## added rhodium atom in amorphous SiO<sub>2</sub> with OH/Si = 1/6, 0 charge state, average over supercells
DFT-r2SCAN results
remark: the glass is a bond-switching model
Q<sub>Bader</sub>(Rh) at the initial minimum of the migration path: 0.70 e
N↑ − N↓ in the initial state of migration: 1 μ_B
distance from Rh to its nearest atom at the start of migration: 1.53 Å
host strain energy at the start of the migration path: 5.83 eV

## α-cristobalite SiO<sub>2</sub>(101) with a single-silanol density of 4.9 nm⁻², band of the bend of CH bonded to two C and Hf (mixed with the C-C stretch of CH bonded to two C and Hf; the 3rd highest in wavenumber of 7 such; 3 modes per cell) at the reacting site after the step O-H* + Hf(MeCp)2Me(OMe) → O-Hf(MeCp)Me(OMe)* + MeCpH, cell area 1.6 nm²
rev-vdW-DF2 results
remark: not checked against measurements; the product may have lower forms
infrared intensity I<sub>⊥</sub> (per cell, field perpendicular to the surface plane): 3.1 km/mol

## ordered Hf<sub>0.5</sub>Zr<sub>0.5</sub>O<sub>2</sub> [No. 7], complex formed by an yttrium dopant on a hafnium site and a tantalum dopant on a hafnium site, polar orthorhombic phase, Hf and Zr in alternate (001) planes, charge +1, spin 1/2, about C1 symmetry, nucleus: Hf with 7 O at 2.03 to 2.22 Å, 2.21 Å from the atom with the most spin
PBEsol on HSE06 geometries results
remark: a lower, rearranged state exists; the isotropic part lacks core polarization
isotropic hyperfine coupling constant of ¹⁷⁷Hf: -16.3 MHz
axial part (A∥ − A<sub>iso</sub>)/2 of the ¹⁷⁷Hf hyperfine tensor: -0.36 MHz

## β-Si3N4(0001) with 6.0 NH2 and 6.0 NH per nm², after 4.0 exchanges per nm² of NH2 for F, one impact of a neutral 50 eV Ar atom, incident along the normal, on a line that passes 1.43 Å from F 0.2 Å below the top and 1.64 Å from H 0.8 Å below the top, slab at 0 K, at the moment of the greatest force on the projectile
RPBE on r²SCAN geometries results
remark: not checked against measurements; one trajectory, not a mean
relative potential energy (reference: substrate at rest, projectile far from the surface): 21.25 eV

## MoSi2 [I4/mmm], Co on Si's site
DFT-r2SCAN results
remark: not checked against measurements; may not be converged with the cell's size
heat of solution of cobalt (references: bulk Co and bulk Si): 1.96 eV

## MnCl<sub>2</sub>(10-14) slab, reaction Mn* + 2 Cl* + 2 H2O(g) → Mn vacancy + Mn(OH)2(g) + 2 HCl(g) at a top Mn atom (originally bonded to 5 Cl), 1.58 nm² surface cell
RPBE//r²SCAN+rVV10 results
remark: r2SCAN+rVV10 missed its lab check on which materials etch
net reaction energy per atom removed: 2.77 eV

## zirconium(IV) carbide [No. 225], indium dopant on a zirconium site, element-rich limits at μ<sub>i</sub> = μ<sub>i</sub>(pure element) or where a vacancy formation energy reaches zero, other compounds neglected
optB86b-vdW on r²SCAN geometries results
remark: not checked against measurements
solution energy of In under Zr-rich conditions, relative to bulk In: 5.30 eV
solution energy of In under C-rich conditions, relative to bulk In: 4.12 eV

## 4H-carborundum, rhodium dopant on a silicon site, 4H polytype, charge 0, spin 1/2, on the hexagonal site of Si, about Cs symmetry, nucleus: Si with 4 C at 1.84 to 1.89 Å, 3.12 Å from the atom with the most spin, mean of 2 alike
DD-PBE0 on HSE06 geometries results
remark: the isotropic part lacks core polarization
isotropic hyperfine interaction with the ²⁹Si nucleus: 10.1 MHz
anisotropic ²⁹Si hyperfine constant b (A∥ = a + 2b): -0.49 MHz

## Ru in place of Al at the NiAl(110)/AlN(000-1) (wurtzite, N-terminated) coincidence interface, preferred site, area per solute 0.93 nm², surface cell ratio 8:11, relative rotation 12.4°, residual AlN strain 3.7% / -2.7%
DFT-r2SCAN results
remark: an idealized interface, with no sites tried inside the AlN
smallest Ru-Al spacing around the Ru solute: 2.47 Å
smallest Ru-Ni spacing around the Ru solute: 2.48 Å
net Bader charge of the Ru solute: -1.40 e
Hirshfeld magnetic moment of the ruthenium solute: 0.00 μ_B
ruthenium solute atomic volume from Voronoi analysis: 12.8 Å^3

## protonolysis intermediate (W(NH<sub>2</sub>)<sub>2</sub>Cl<sub>4</sub> + NH<sub>3</sub> → W(NH<sub>2</sub>)<sub>3</sub>Cl<sub>3</sub> + HCl, gas phase), S = 0, reacting bonds present: only the original H-N and the newly formed W-N
ωB97X-D3(BJ) results
r(H–Cl) for the bond made in the reaction: 2.11 Å
Mayer bond order of the new H–Cl bond made by the reaction: 0.23

## MoO<sub>2</sub>Cl<sub>2</sub> on Ge(111) whose top Ge atoms each carry one H, not dissociated, surface concentration 0.80E14 cm-2
RPBE-D3//r²SCAN+rVV10 results
remark: not checked against measurements
adsorption energy, negative when adsorption is favourable: -0.37 eV

## the first transition state in the aqueous cleavage of the Si-O bond of Si(OH)3-OAl(OH)2(H2O) (a cluster model of a silicate of Al) by HF, 3 further explicit waters, etchant at 1 mol/L, associative path; at this point: Si-F forms
ωB97M-V/SMD//B3LYP-D4 results
Si-O WBO (bond to leaving group): 0.78
charge of the central Si in Knizia's intrinsic atomic orbital scheme: 1.89 e
intrinsic atomic orbital (IAO) charge of the departing oxygen: -1.08 e
Wiberg bond order of the Si–F bond being formed: 0.28

## Ir(111) surface step HCHO(a) → CH<sub>2</sub>(a) + O(a) (1.9 MeCp/nm² preadsorbed), surface cell area 1.61 nm²
rev-vdW-DF2 results
remark: this method missed its lab check on clean surfaces' barriers; an adsorbed state may be short-lived
E<sub>a</sub>,rev (from separately adsorbed products): 1.17 eV

## rock salt GaN with Mg on 37.5% of the cation sites and W on 12.5% of the cation sites, stress-free, one quasi-random Ga24Mg18W6N48 cell
r²SCAN+rVV10 results
remark: not checked against measurements
unit-cell edge length a: 4.292 Å

## rutile tin(IV) oxide, complex formed by an indium dopant on a tin site and an indium dopant on a tin site, charge 0, spin 1, about Cs symmetry, nucleus: Sn with 6 O at 2.01 to 2.13 Å, 2.13 Å from the atom with the most spin
DD-PBE0 on HSE06 geometries results
∫(ρ↑ − ρ↓) dV over the atom's Voronoi cell: -0.007 electrons

## amorphous SiO2 on amorphous InGaZnO4, Ga atom (bonded to 4 O at 1.81 to 2.00 Å; 2.6 Å from the defect's centre; 4.6 Å into the amorphous InGaZnO4 from the interface) at a Ga vacancy with added 2 H (charge +1; 2.1 Å into the amorphous InGaZnO4 from the interface) in a stack
PBEsol ΔSCF on HSE06 geometries results
remark: atoms' shifts narrowly missed their lab check; one small model of the interface; includes a wider rearrangement of the stack; an unsure alignment; atoms move off their sites
ΔBE (Ga 2p, same atom, with defect minus without): 0.81 eV
Ga 2p chemical shift due to initial-state effects, relative to the same atom in the defect-free system: 0.88 eV
contribution of final-state screening to the gallium 2p XPS shift compared with the same atom without the defect: -0.07 eV

## amorphous 2:3:1 indium-gallium-zinc oxide, Zn atom (bonded to 4 O; 3.60 Å from the defect) at an O vacancy (charge 0; the missing O was bonded to 3 In; nearest metals In at 1.8 Å, In at 2.0 Å, In at 2.5 Å, Zn at 3.4 Å and Ga at 3.5 Å)
LAK on r²SCAN geometries results
remark: such values missed their lab check; a learned potential made the glass
electric quadrupole interaction constant C_Q(⁶⁷Zn): 17.7 MHz

## bixbyite Y<sub>2</sub>O<sub>3</sub> exposing an adsorbate-free (111) plane, C atom (in C2H5O; bonded to 2 H, O and C) of reacted EtOH (split into C2H5O (on Y) and H (on O)), θ = 0.52 nm⁻²
r²SCAN ΔSCF on r²SCAN+rVV10 geometries results
remark: not checked against measurements; other products may be lower
ΔBE C 1s vs. C bonded to 2 H, O and C in EtOH(g): -1.07 eV
initial-state part of the C 1s shift (relative to C bonded to 2 H, O and C in gaseous EtOH): 0.32 eV
final-state (screening) part of the C 1s shift (relative to C bonded to 2 H, O and C in gaseous EtOH): -1.39 eV

## near-interface Si vacancy in Si<sub>4</sub>O<sub>5</sub>N<sub>2</sub>/Si(001), 2.1 Å into the Si from interface 1, Si coordination 4
DFT-r2SCAN results
remark: one site in one model; one charge is only metastable; a nearby site is lower; a lower state of another sort isn't counted; a broken-symmetry spin state; the same calculation in HSE06 missed its lab check
energy of the +1/0 charge transition level above the valence-band maximum of silicon: -0.03 eV

## Al on Si's site with added H near the interface of nitrided SiO2 on the polar faces of 4H-SiC, 0.5 Å into the 4H-SiC from interface 1, the Si face, (0001), of 4H-SiC against nitrided SiO2
DFT-r2SCAN results
remark: one site in one model; not checked against measurements
E<sub>bind</sub> of H (isolated-atom reference, positive = stable against loss of the atom), same charge -1 with and without the atom: 2.05 eV
binding energy relative to an isolated H atom with the Fermi level at the conduction band minimum of 4H-SiC (positive = bound): 3.31 eV

## sapphire (aluminum(III) oxide), complex formed by an oxygen monovacancy and a magnesium dopant on an aluminum site, net magnetization 0 μB (q = +1), 1 μB (q = 0)
DD-r²SCAN results
remark: such values missed their lab check
relaxation energy in charge state +1, from the equilibrium geometry of charge state 0: 1.66 eV
Huang–Rhys factor S for relaxation in charge state +1 from the geometry of charge state 0: 26
effective harmonic phonon energy of the q = +1 potential energy curve in the +1/0 configuration coordinate diagram: 57 meV
relaxation energy in charge state 0, from the equilibrium geometry of charge state +1: 1.64 eV
Huang–Rhys factor S for relaxation in charge state 0 from the geometry of charge state +1: 25
effective harmonic phonon energy of the q = 0 potential energy curve in the +1/0 configuration coordinate diagram: 57 meV

## tungsten(IV) sulfide, W PKA, 2H polytype, coordinated by 6 S, 150-atom supercell, T = 0 K, r2SCAN+rVV10 lattice parameters, recoil direction about 3° from [-1010] and 38° from the direction to a bonded neighbor, impact parameter 1.5 Å with the S atom 1.9 Å ahead, single trajectory at a recoil energy of 32.6 eV
HSE06 on r²SCAN geometries results
remark: not checked against measurements; may be off, as a trajectory didn't conserve energy well
max. PE over trajectory frames (perfect lattice taken as zero): 28.20 eV

## Ti(CH<sub>3</sub>)Cl<sub>3</sub>* → Ti(CH<sub>2</sub>)Cl<sub>3</sub>* + H* on the Al-terminated Al<sub>3</sub>Ti(110) surface with 3.6 CH<sub>3</sub>CH(CH<sub>2</sub>)CH<sub>3</sub>/nm² preadsorbed, surface cell area 1.4 nm²
harmonic transition-state theory on rev-vdW-DF2 results
remark: this method missed its lab check on clean surfaces' barriers; a lower path may have been missed; may be too fast, as any rise to the separated fragments isn't counted
log10 of the forward rate coefficient in s⁻¹ at 200 °C: -2.0
log10 of the forward rate coefficient in s⁻¹ at 300 °C: 0.5
log10 of the forward rate coefficient in s⁻¹ at 400 °C: 2.2
log10(reaction probability per collision from the gas) at 300 °C, site blocking by the layer ignored: -11.3

## bare Pd(111) surface, Si atom (in SiH; bonded to H, and to 3 Pd of the surface; one of 2 alike) of reacted Si2H6 (split into 2 × SiH (on Pd) and 4 × H (on Pd)), θ = 0.95 nm⁻²
RPBE ΔSCF on r²SCAN+rVV10 geometries results
remark: not checked against measurements; other products may be lower
Si 2p3/2 binding energy shift with respect to Si bound to 3 H and another Si in gaseous Si<sub>2</sub>H<sub>6</sub> (adsorbate-free surface's work function added): -1.89 eV

## Al(CH<sub>3</sub>)Cl<sub>2</sub>(ads) on Co(0001)
optB88-vdW//rev-vdW-DF2 results
remark: the same calculation in rev-vdW-DF2 missed its lab check; a bond is so stretched that an adsorbate may be little more than its pieces; some starts fell apart, so it may be short-lived
surface binding energy of the adsorbate, E<sub>b</sub> (negative if bound): -1.79 eV
E<sub>form</sub> using solid Al and CH<sub>4</sub>, HCl and H<sub>2</sub> gases as references: -3.57 eV

## α-Ga<sub>2</sub>O<sub>3</sub> in space group R-3c with Ce on 1.56% of its Ga sites, N(Ce) = 6.5×10²⁰ cm⁻³, without spin-orbit coupling, periodic arrangement of neutral dopant atoms, undoped bulk r2SCAN cell dimensions
TASK on r²SCAN geometries results
remark: not checked against measurements; dopant states pin the Fermi level, so the carrier count is an estimate
calculated centre of gravity of the minority-spin impurity band in the band gap above the top of the valence band: 0.19 eV
calculated lower edge of the spin-down (minority) in-gap impurity band relative to E<sub>V</sub>: 0.17 eV
calculated height of the minority-spin in-gap dopant band top above the VB edge: 0.22 eV
minority-spin in-gap impurity band filling: 100 %
Ce-projected weight of the in-gap impurity band (minority spin): 7 %
proportion of the impurity-induced minority-spin gap states on the cerium atom's nearest neighbours: 48 %

## bare Si(100) in the buckled-dimer p(2×2) phase, reaction SiH3(NiPr2) → SiH3* + NiPr2* (dissociative adsorption), 1.18 nm² supercell
r²SCAN+rVV10 results
remark: not checked against measurements
E(pre-reaction complex) − E(surface) − E(gas-phase reactant): -1.28 eV
ΔE<sub>rxn</sub> relative to the separated reactants, best site found: -2.69 eV

## Si<sub>4</sub>O<sub>5</sub>N<sub>2</sub> (amorphous), reaction Si-O + HCl → Si-Cl + H-O of one molecule with one Si-O bond, unperturbed host, one bond chosen as typical (1.62 Å): attacked Si coordinated by 3 O and 1 N, leaving O by 2 Si, angle to the bond 124°
r²SCAN+rVV10 results
remark: a learned potential made the glass
Bader charge on Si at the site of attack: 3.23 e
Bader charge on the leaving O atom: -1.63 e

## a-InGaO (In:Ga = 2:1), Ga atom (bonded to 5 O at 1.84 to 2.22 Å), quenched sample no. 6, free of defects
DFT-r2SCAN results
remark: such values missed their lab check; a learned potential made the glass
NQCC C_Q for Ga-71: -25.3 MHz
quadrupolar asymmetry parameter η<sub>Q</sub>: 0.36

## ferroelectric Pca21-phase Hf<sub>0.5</sub>Zr<sub>0.5</sub>O<sub>2</sub> with uncompensated V_O (3.12% of O sites), (001) film, in-plane biaxial strain -2%, a single quasi-random Hf<sub>16</sub>Zr<sub>16</sub>O<sub>62</sub> configuration
HSE06 on r²SCAN+rVV10 geometries results
remark: not checked against measurements
calculated bandgap (counting any defect levels): 2.43 eV

## hydrogen interstitial in low-density a-InGaZnO<sub>4</sub> with a density of 4.75 g cm⁻³, 168-atom supercell, sample 7, E<sub>F</sub> at the CBM, referenced to ½H<sub>2</sub>
DD-PBE0 results
remark: a learned potential made the glass; the activation energy is too high, to judge by measurements
formation energy of the most stable site plus percolation barrier for migration, charge +1: 0.97 eV

## a-InGaO (In:Ga = 1:2), O atom (bonded to 1 In and 2 Ga at 1.84 to 2.11 Å) (the higher in coupling of 2 such), quenched sample no. 7, free of defects
HSE06 on r²SCAN geometries results
remark: such values missed their lab check; a learned potential made the glass
¹⁷O QCC (C_Q): 4.25 MHz